DFT results

| Formula | System | Theory | Remark | Number of contacts per unit area between film Hf and electrode Si atoms [per nm²] | Length of the shortest contact between hafnium in the film and silicon in the electrode [Å] | Mean interfacial bond length between film Hf and electrode Si [Å] |
|---|---|---|---|---|---|---|
| metal–insulator–metal stack (P42/nmc Hf0.5Zr0.5O2 (100) film, CoSi2 (001) electrodes with Si termination, short-circuited) | 8 cation planes thick, ordered alloy, clamped to the polar phase's lattice, pseudocubic indices, fourfold axis in the plane along the polar phase's long axis, fluorite-type CoSi2 strained to fit the film, abrupt single-domain model, at the wider of its two interfaces | r2SCAN+rVV10 | not checked against measurements; the electrode is strained by up to 5.1%; the film didn't stay uniform, so its phase and any polarization are only the starting ones; the film reconstructed here | 15.1 | 2.96 | 3.10 |